DFT results

We ran r2SCAN+SOC on rutile-type RuO₂ (-2.25% biaxial strain in the (001) plane, other dimensions held) and found that its density of states within about 0.2 eV of the Fermi level is 0.469 states/eV per atom, its energy relative to the unstrained cell is 20.55 meV/atom and its mean in-plane stress, positive in tension is -14.91 GPa.

When In₄Ru₃FeSc₄ (space group Imm2) is calculated with r2SCAN (remark: doubtful: the gap is so narrow that the bands may be inverted), the mean electron effective mass is 4.80 m_e.

We ran rVV10 on Pt₂NbS₅Se (space group P3m1) (remark: without LO-TO splitting) and found that its highest zone-center phonon frequency is 337 cm-1.

When Mo₂WNb (space group F4̄3m) is calculated with LAK, the volume is 16.9 Å³/atom.

When InGa5Bi6 (space group P3m1) is calculated with PBEsol, the lowest optical phonon at the zone centre (negative if imaginary) is 17.69 cm⁻¹.

When CsAgH2I4 (space group I422) is calculated with PBEsol, the theoretical band gap is 0.87 eV.

We ran rMS-RPBEl on NiCu₃ (space group Pm3̄m) and found that its density of states within about 0.2 eV of the Fermi level is 0.594 states/eV per atom and its mean Fermi velocity is 4.054 10⁵ m/s.

We ran HSE06 on PdAlO2 (space group R-3m) and found that its formation energy is -2.14 eV/atom.

We ran r2SCAN+D3(BJ)-ATM on MgSrBaB₂S₆ (space group Cm) (-2% biaxial strain in the (100) plane) and found that its mean electronic relative permittivity is 4.747 and its long-wavelength refractive index (mean over directions) is 2.179.

When NbW3Se7Te (space group P3m1) is calculated with rVV10, the volume is 22.3 Å³/atom.

We ran MS-B86bl on Co5Si (space group Cmmm) (remark: doubtful: it includes the strain energy of another functional's geometry) and found that its formation energy is -0.16 eV/atom.

We ran PET-OMAD-S (machine-learned potential) on RhRuZr₄ (space group P4/mmm) and found that its volume is 18.5 Å³/atom.

When Ra₃BaF₈ (space group Pm3̄m) is calculated with PBEsol, the hole mass (harmonic mean over directions) is 3.108 m_e, the shear modulus (Hill average) is 23.40 GPa, the Young's modulus (Hill average) is 61.84 GPa, the highest zone-centre vibration of the computed cell is 307.2 cm⁻¹, the energy of mixing from RaF2 and BaF2 in the Fm-3m structure is 2.252 meV/atom and the Poisson's ratio (Hill average) is 0.321.

We ran r2SCAN+D3(BJ) on ZrSn2S4Se2 (space group Cm) (+1.5% biaxial strain in the (010) plane) and found that its volume is 25.0 Å³/atom.

We ran PBEsol on RuBaSb (space group P4/nmm) and found that its formation energy is -0.48 eV/atom.

When ordered Cd₀.₂Zn₀.₈O (space group I4/mmm) is calculated with MACE-MPA-0 (machine-learned potential) (remark: without LO-TO splitting), the highest zone-center phonon frequency is 493 cm-1.

When Ni₃CoAgNb (space group R3m) is calculated with RPA@PBEsol (remark: doubtful: it includes the strain energy of another functional's geometry), the formation energy is -0.07 eV/atom.

We ran LDA on KRbLaYS4 (space group P2/m) and found that its volume is 26.5 Å³/atom.

When BiLi₂NaI₆ (space group R3) (+3% biaxial strain in the (0001) plane) is calculated with HSE06, the theoretical band gap is 3.38 eV.

We ran PBEsol on MoRuTi₂C₄ (space group P2/m) and found that its volume is 9.8 Å³/atom.

When Ga₅N₂P₃ (space group Imm2) is calculated with SOGGA, the density of states within about 0.2 eV of the Fermi level is 0.013 states/eV per atom.

We ran PET-OMat-S+D3(BJ) (machine-learned potential) on ordered Cs₁.₅K₀.₅AgP (space group Pm) and found that its lowest optical phonon at the zone centre (negative if imaginary) is 45.98 cm⁻¹.

We ran HSE06 on GaAg₂Pd₂ (space group Fmmm) and found that its volume is 15.8 Å³/atom.

We ran r2SCAN on Ni2In3 (space group P-3m1) (+1% biaxial strain in the (11-20) plane) (remark: without LO-TO splitting) and found that its highest zone-center phonon frequency is 199 cm-1.